Simulation summary

| formula | space group | theory | average distance between Br and its 8 nearest neighbours [angstrom] | average distance between Cl and its 8 nearest neighbours [angstrom] |
|---|---|---|---|---|
| K6F4BrCl | C2/m, monoclinic | r²SCAN | 3.378 | 3.364 |